Relaxed structures from a DFT study of interstitial Li at the In core of the 90° Shockley partial in InP (F-43m)

They can include metastable forms and reference structures, such as a clean host or a free molecule. Learned potentials proposed many of the starting structures, and made any amorphous part.

The defect in the dipole's cell (In288LiP288, net moment 1 μB), relaxed in r2SCAN:
577
Lattice="20.4103 -20.5032 0.021 22.9027 20.5032 -0.0398 0 0 16.707" pbc="T T T"
P 16.278 -14.093 0.012
In 18.695 -13.239 0.01
P 11.416 -10.667 0.025
P 18.674 -10.677 0.006
P 21.136 -7.263 0.003
P 28.301 -7.264 -0.002
In 8.95 -6.369 0.018
In 23.545 -6.399 -0.001
In 30.702 -6.429 0.017
P 30.775 -3.87 0.001
P 37.689 -3.926 -0.003
P 8.851 -3.807 0.015
P 23.692 -3.839 -0.005
In 3.966 -2.982 0.01
In 18.933 -2.988 -0.003
P 19.363 -0.454 -0.007
In 1.117 0.427 0.015
P 36.876 2.935 -0.003
P 22.072 2.989 -0.011
In 39.286 3.849 -0.023
In 17.38 3.903 -0.002
In 24.492 3.865 -0.014
P 17.44 6.444 0.003
P 24.6 6.421 -0.007
P 31.882 6.36 0.036
In 34.305 7.249 -0.004
In 19.834 7.284 -0.005
In 27.022 7.265 -0.001
P 12.649 9.794 -0.017
P 19.841 9.833 0.001
P 27.054 9.828 -0.006
In 15.045 10.632 0.026
In 22.238 10.693 -0.01
In 29.473 10.684 0.008
P 29.44 13.25 -0.014
P 22.184 13.25 -0.014
In 17.389 14.032 -0.007
In 24.588 14.103 -0.019
P 24.459 16.66 -0.034
In 19.634 17.495 -0.028
P 3.548 -0.441 0.081
In 31.873 3.776 0.103
P 15.005 13.176 0.079
In 14.587 0.595 0.188
In 33.176 -3.07 0.263
P 33.926 -0.616 0.877
In 12.104 0.574 1.446
P 36.001 -0.617 1.767
P 12.752 -3.716 1.929
In 12.673 -6.3 2.032
P 30.039 -0.494 1.996
In 25.385 0.445 1.991
P 11.402 3.037 2.014
In 6.695 3.943 2.031
In 9.067 7.295 2.025
P 17.621 -17.509 2.097
In 20.026 -16.648 2.1
P 19.909 -14.094 2.096
P 27.081 -14.034 2.065
In 15.026 -13.269 2.102
In 22.311 -13.236 2.093
P 15.036 -10.687 2.096
P 22.284 -10.682 2.089
P 29.45 -10.673 2.075
In 31.862 -9.891 2.085
In 10.214 -9.765 2.117
In 17.462 -9.826 2.097
In 24.681 -9.818 2.088
P 31.846 -7.357 2.087
P 17.517 -7.259 2.101
P 24.72 -7.266 2.085
P 10.232 -7.174 2.104
In 19.944 -6.406 2.093
In 27.12 -6.418 2.082
P 27.225 -3.863 2.073
P 5.238 -3.798 2.11
P 20.098 -3.846 2.097
In 36.516 -3.125 2.102
In 22.524 -2.968 2.079
In 29.622 -3.032 2.085
In 7.661 -2.897 2.146
In 15.283 -2.936 2.058
P 15.908 -0.446 2.123
P 22.942 -0.429 2.06
In 4.808 0.438 2.136
In 18.284 0.425 2.11
In 40.846 0.445 2.051
Li 9.085 1.961 2.139
P 4.37 2.977 2.075
P 18.507 2.982 2.083
P 25.709 2.992 2.061
In 35.542 3.713 2.086
In 28.168 3.821 2.068
In 13.802 3.938 2.058
In 20.903 3.856 2.082
P 35.507 6.316 2.071
P 21.006 6.412 2.084
P 28.244 6.392 2.08
P 13.831 6.469 2.081
In 30.678 7.239 2.128
In 16.244 7.261 2.092
In 23.409 7.283 2.083
P 16.242 9.804 2.111
P 23.44 9.843 2.081
P 30.706 9.823 2.095
In 18.634 10.663 2.091
In 25.851 10.703 2.081
P 18.582 13.214 2.091
P 25.819 13.267 2.073
In 20.968 14.085 2.076
In 28.235 14.136 2.078
P 20.837 16.64 2.06
In 23.222 17.508 2.052
P 22.845 20.055 2.051
In 34.228 -6.529 2.212
P 33.034 2.878 2.239
P 7.293 -0.328 2.253
P 34.166 -3.997 2.383
In 32.358 0.399 2.634
P 12.31 -0.417 3.856
In 28.831 0.425 4.035
In 37.101 0.42 3.995
In 11.647 -2.889 4.092
P 26.442 -0.439 4.13
P 39.584 -0.439 4.077
P 14.921 2.966 4.128
P 7.892 3.101 4.125
In 39.283 3.836 4.139
P 10.259 6.516 4.124
P 24.44 16.649 4.145
In 19.64 17.527 4.139
P 21.222 -17.521 4.187
In 23.61 -16.652 4.191
P 16.275 -14.105 4.184
P 23.502 -14.101 4.181
In 18.692 -13.247 4.183
In 25.891 -13.241 4.179
P 11.42 -10.679 4.196
P 18.676 -10.687 4.18
P 25.854 -10.694 4.175
In 28.25 -9.865 4.168
In 13.833 -9.77 4.174
In 21.088 -9.83 4.178
P 21.14 -7.272 4.176
P 28.249 -7.328 4.172
P 13.861 -7.183 4.152
In 30.662 -6.585 4.181
In 16.312 -6.368 4.184
In 23.544 -6.402 4.171
In 9.03 -6.242 4.195
P 30.641 -4.066 4.157
P 37.704 -3.9 4.202
P 16.431 -3.803 4.191
P 23.686 -3.847 4.166
P 9.068 -3.628 4.202
In 3.939 -2.993 4.187
In 18.9 -2.968 4.179
In 26.092 -2.984 4.159
P 3.549 -0.447 4.167
P 19.36 -0.436 4.237
In 1.135 0.431 4.153
In 14.714 0.393 4.199
In 21.791 0.436 4.177
P 29.358 2.947 4.179
P 22.087 2.987 4.164
P 36.851 2.968 4.157
In 17.316 3.833 4.162
In 24.507 3.856 4.153
In 10.293 3.998 4.168
P 17.407 6.39 4.178
P 24.617 6.42 4.163
P 31.878 6.352 4.238
In 34.308 7.233 4.165
In 12.667 7.305 4.173
In 19.805 7.252 4.171
In 27.037 7.28 4.163
P 12.644 9.837 4.172
P 19.827 9.807 4.174
P 27.08 9.851 4.164
In 15.056 10.623 4.207
In 22.223 10.678 4.169
In 29.502 10.731 4.174
P 22.174 13.236 4.163
P 29.509 13.316 4.16
In 17.393 14.051 4.185
In 24.576 14.093 4.158
In 31.856 3.768 4.322
P 15.026 13.157 4.256
In 32.931 -3.114 4.462
In 8.333 0.536 4.525
P 32.248 -0.634 5.105
In 10.877 0.593 5.679
P 30.17 -0.634 5.947
P 36.126 -0.494 6.143
In 29.583 -3.125 6.232
In 40.829 0.43 6.161
In 25.357 0.459 6.246
P 11.445 3.04 6.196
In 20.891 3.841 6.248
In 13.839 3.868 6.234
In 28.134 3.854 6.241
P 13.839 6.42 6.241
In 9.064 7.292 6.234
In 23.404 7.266 6.25
P 25.799 13.238 6.244
In 20.971 14.095 6.25
In 28.213 14.095 6.243
P 20.836 16.652 6.231
In 23.223 17.521 6.232
P 22.864 20.072 6.203
P 17.6 -17.519 6.271
In 20.012 -16.662 6.275
P 19.9 -14.104 6.274
P 27.087 -14.072 6.269
In 15.068 -13.226 6.272
In 22.304 -13.248 6.273
P 15.052 -10.657 6.258
P 22.276 -10.691 6.269
P 29.449 -10.672 6.261
In 31.856 -9.87 6.288
In 10.217 -9.77 6.282
In 17.477 -9.816 6.266
In 24.673 -9.827 6.262
P 17.53 -7.256 6.258
P 24.706 -7.276 6.263
P 31.845 -7.334 6.293
P 10.232 -7.18 6.279
In 19.953 -6.405 6.263
In 27.108 -6.448 6.263
In 12.672 -6.305 6.265
P 5.197 -3.854 6.266
P 20.105 -3.85 6.256
P 27.188 -3.897 6.259
P 12.744 -3.718 6.27
In 7.613 -2.96 6.274
In 22.529 -2.977 6.257
In 36.502 -3.037 6.272
In 15.252 -2.917 6.303
P 22.949 -0.439 6.261
In 4.59 0.428 6.304
In 18.122 0.431 6.309
P 4.383 2.985 6.256
P 18.482 2.976 6.255
P 25.691 3.004 6.252
In 35.633 3.839 6.281
In 6.752 3.885 6.268
P 20.999 6.401 6.256
P 28.233 6.416 6.26
P 35.554 6.403 6.256
In 16.237 7.251 6.27
In 30.666 7.264 6.303
P 16.243 9.797 6.293
P 23.432 9.826 6.254
P 30.701 9.841 6.269
In 18.636 10.653 6.264
In 25.844 10.678 6.252
P 18.592 13.202 6.264
In 34.237 -6.52 6.359
P 6.947 -0.475 6.377
P 15.658 -0.379 6.419
P 33.215 2.938 6.418
P 34.186 -3.982 6.465
In 33.822 0.45 6.814
P 10.578 -0.443 8.036
In 29.123 0.431 8.18
In 37.35 0.396 8.188
In 25.893 -13.206 8.347
P 25.874 -10.658 8.348
In 28.274 -9.814 8.348
P 13.894 -7.231 8.329
P 16.486 -3.845 8.347
P 23.692 -3.84 8.349
In 26.1 -2.959 8.341
In 11.276 -2.916 8.262
P 19.363 -0.453 8.345
P 39.745 -0.452 8.289
P 26.632 -0.433 8.261
In 21.768 0.441 8.329
P 7.941 2.975 8.323
P 22.072 2.989 8.341
P 29.392 2.975 8.307
P 15.008 3.105 8.341
In 39.285 3.849 8.332
In 10.296 3.902 8.293
In 24.491 3.864 8.338
P 10.258 6.445 8.304
P 24.599 6.42 8.345
In 34.305 7.248 8.348
In 12.66 7.257 8.329
In 19.836 7.285 8.348
P 12.649 9.794 8.337
P 27.053 9.826 8.347
In 22.238 10.693 8.343
P 22.182 13.249 8.339
P 29.439 13.245 8.34
In 17.389 14.033 8.347
In 24.586 14.101 8.334
P 24.455 16.658 8.319
In 19.633 17.496 8.325
P 21.22 -17.521 8.363
In 23.613 -16.656 8.367
P 16.278 -14.093 8.366
P 23.511 -14.099 8.358
In 18.695 -13.239 8.365
P 11.416 -10.669 8.376
P 18.673 -10.678 8.36
In 13.841 -9.803 8.354
In 21.087 -9.823 8.358
P 21.136 -7.264 8.357
P 28.3 -7.265 8.353
In 8.952 -6.378 8.373
In 16.335 -6.399 8.351
In 23.546 -6.4 8.354
In 30.701 -6.43 8.371
P 30.775 -3.87 8.355
P 37.688 -3.925 8.35
P 8.857 -3.821 8.376
In 3.961 -2.984 8.364
In 18.932 -2.987 8.351
P 3.53 -0.445 8.431
In 1.106 0.427 8.367
In 8.195 0.4 8.409
P 36.875 2.934 8.351
In 17.385 3.903 8.35
P 17.444 6.444 8.357
P 31.882 6.359 8.389
In 27.022 7.263 8.351
P 19.842 9.834 8.355
In 15.045 10.632 8.381
In 29.472 10.681 8.361
P 15.005 13.177 8.432
In 31.872 3.776 8.456
In 33.175 -3.069 8.616
In 14.551 0.592 8.552
P 33.925 -0.616 9.23
In 12.064 0.592 9.82
P 36.001 -0.616 10.124
P 12.756 -3.723 10.283
In 25.385 0.445 10.344
P 19.912 -14.095 10.449
P 27.086 -14.062 10.42
In 22.316 -13.241 10.446
P 15.035 -10.688 10.449
P 22.285 -10.685 10.442
P 29.45 -10.677 10.429
In 31.861 -9.892 10.439
In 24.685 -9.825 10.441
P 31.846 -7.358 10.441
P 24.721 -7.27 10.439
In 19.943 -6.405 10.446
In 27.119 -6.418 10.437
In 12.674 -6.304 10.385
P 27.224 -3.863 10.427
In 22.523 -2.968 10.433
In 29.622 -3.033 10.439
In 15.283 -2.932 10.412
P 30.039 -0.495 10.351
P 22.942 -0.428 10.412
In 40.841 0.444 10.404
P 4.394 2.976 10.427
P 11.43 3.034 10.373
P 18.511 2.981 10.437
P 25.708 2.992 10.415
In 35.542 3.713 10.44
In 28.167 3.82 10.422
In 6.753 3.897 10.387
In 13.791 3.945 10.403
In 20.904 3.855 10.436
P 35.506 6.316 10.425
P 21.006 6.411 10.438
P 28.243 6.39 10.433
P 13.844 6.476 10.435
In 9.065 7.289 10.384
In 16.25 7.267 10.445
In 23.408 7.279 10.436
P 23.436 9.839 10.435
P 30.705 9.82 10.448
In 18.636 10.666 10.444
In 25.847 10.695 10.434
P 18.582 13.216 10.444
P 25.811 13.257 10.426
In 20.968 14.085 10.429
In 28.226 14.121 10.432
P 20.835 16.639 10.413
In 23.22 17.507 10.406
P 22.836 20.053 10.404
P 17.623 -17.508 10.45
In 20.03 -16.649 10.453
In 15.025 -13.269 10.455
In 10.215 -9.771 10.47
In 17.461 -9.826 10.45
P 17.517 -7.259 10.454
P 10.234 -7.183 10.457
P 5.222 -3.819 10.463
P 20.098 -3.845 10.451
In 36.516 -3.123 10.456
In 7.643 -2.926 10.497
P 15.909 -0.444 10.471
In 4.783 0.431 10.489
In 18.282 0.425 10.46
In 30.677 7.236 10.482
P 16.245 9.809 10.465
In 34.228 -6.529 10.566
P 7.237 -0.384 10.612
P 33.033 2.878 10.592
P 34.166 -3.996 10.736
In 32.358 0.398 10.987
P 12.324 -0.425 12.209
In 37.104 0.42 12.348
In 11.648 -2.892 12.441
P 39.586 -0.44 12.434
In 28.831 0.425 12.389
P 21.229 -17.52 12.54
In 23.624 -16.659 12.538
P 16.275 -14.105 12.537
P 23.506 -14.107 12.535
In 25.9 -13.253 12.525
In 18.693 -13.248 12.535
P 18.676 -10.687 12.533
P 25.856 -10.703 12.529
In 28.25 -9.866 12.52
In 13.832 -9.772 12.528
In 21.088 -9.831 12.53
P 21.139 -7.273 12.528
P 28.249 -7.328 12.525
P 13.861 -7.185 12.507
In 30.662 -6.585 12.535
In 16.311 -6.369 12.537
In 23.544 -6.403 12.523
In 9.031 -6.251 12.546
P 30.642 -4.066 12.511
P 16.432 -3.804 12.544
P 23.685 -3.848 12.519
P 9.071 -3.643 12.546
In 3.933 -2.996 12.539
In 18.9 -2.968 12.532
In 26.091 -2.984 12.513
P 3.527 -0.452 12.522
P 26.441 -0.438 12.483
In 1.123 0.431 12.507
In 14.72 0.4 12.545
In 21.791 0.437 12.53
P 29.357 2.947 12.533
P 14.928 2.971 12.472
P 22.086 2.988 12.52
P 36.851 2.968 12.511
P 7.881 3.102 12.5
In 17.318 3.833 12.515
In 39.283 3.836 12.492
In 10.269 3.947 12.462
In 24.507 3.855 12.508
P 17.41 6.39 12.531
P 24.616 6.418 12.517
P 10.26 6.484 12.471
In 34.308 7.232 12.519
In 12.657 7.296 12.519
In 19.806 7.252 12.524
In 27.037 7.278 12.517
P 12.643 9.831 12.525
P 19.827 9.806 12.528
P 27.079 9.848 12.517
In 22.223 10.677 12.523
In 29.501 10.727 12.528
P 22.172 13.234 12.517
P 29.508 13.311 12.513
In 17.392 14.05 12.539
In 24.573 14.089 12.511
P 24.435 16.645 12.498
In 19.64 17.526 12.493
P 11.42 -10.681 12.551
P 37.704 -3.901 12.556
P 19.361 -0.436 12.588
P 31.878 6.351 12.592
In 15.053 10.621 12.56
P 15.025 13.156 12.609
In 8.37 0.584 12.722
In 31.856 3.768 12.676
In 32.932 -3.114 12.815
P 32.249 -0.635 13.459
In 10.849 0.583 13.999
P 30.171 -0.633 14.301
P 36.128 -0.494 14.497
In 40.83 0.43 14.518
P 11.441 3.032 14.518
P 17.6 -17.519 14.623
In 20.012 -16.662 14.624
P 19.9 -14.104 14.626
P 27.086 -14.069 14.633
In 15.068 -13.225 14.626
In 22.304 -13.248 14.621
P 15.052 -10.657 14.613
P 22.276 -10.691 14.621
P 29.45 -10.675 14.612
In 31.856 -9.871 14.638
In 10.216 -9.77 14.638
In 17.477 -9.816 14.619
In 24.673 -9.826 14.609
P 17.53 -7.256 14.611
P 24.706 -7.275 14.615
P 31.845 -7.335 14.647
P 10.231 -7.18 14.635
In 19.953 -6.405 14.615
In 27.108 -6.447 14.615
In 12.671 -6.306 14.619
P 5.193 -3.858 14.617
P 20.105 -3.85 14.609
P 27.189 -3.896 14.612
P 12.744 -3.719 14.622
In 29.583 -3.124 14.585
In 7.609 -2.967 14.603
In 22.529 -2.977 14.61
In 36.503 -3.037 14.626
P 6.945 -0.479 14.593
P 22.949 -0.439 14.615
In 4.588 0.425 14.648
In 25.356 0.46 14.6
P 4.382 2.983 14.619
P 18.481 2.977 14.611
P 25.691 3.004 14.606
In 20.89 3.841 14.604
In 35.634 3.839 14.634
In 6.75 3.889 14.606
In 13.829 3.866 14.568
In 28.134 3.854 14.596
P 13.838 6.417 14.589
P 20.998 6.4 14.611
P 28.233 6.416 14.614
P 35.554 6.403 14.611
In 9.065 7.288 14.565
In 16.235 7.25 14.62
In 23.404 7.265 14.604
P 16.242 9.796 14.646
P 23.431 9.825 14.608
P 30.7 9.841 14.624
In 18.636 10.652 14.617
In 25.843 10.676 14.605
P 18.592 13.202 14.617
P 25.798 13.236 14.597
In 20.971 14.094 14.603
In 28.211 14.091 14.594
P 20.836 16.652 14.585
In 23.223 17.521 14.586
P 22.865 20.072 14.563
In 34.237 -6.521 14.712
In 15.251 -2.921 14.655
In 18.128 0.431 14.661
In 30.666 7.264 14.658
P 34.186 -3.983 14.819
P 15.666 -0.383 14.764
P 33.216 2.937 14.772
In 33.826 0.45 15.167
P 10.575 -0.434 16.381
In 29.123 0.432 16.533
In 37.352 0.396 16.542
In 11.273 -2.914 16.609
P 39.746 -0.453 16.646
P 26.632 -0.433 16.615
In 8.141 0.318 16.624
In 10.306 3.923 16.59
P 21.213 -17.522 16.716
In 23.599 -16.65 16.714
P 23.506 -14.094 16.712
In 25.883 -13.19 16.692
P 25.871 -10.647 16.701
In 13.842 -9.802 16.709
In 21.087 -9.823 16.71
In 28.275 -9.814 16.697
P 13.894 -7.23 16.684
In 16.335 -6.4 16.705
P 16.486 -3.845 16.7
In 26.1 -2.959 16.694
In 21.768 0.441 16.684
P 7.94 2.955 16.695
P 29.392 2.975 16.661
P 14.995 3.11 16.689
P 10.254 6.455 16.65
In 12.662 7.257 16.674
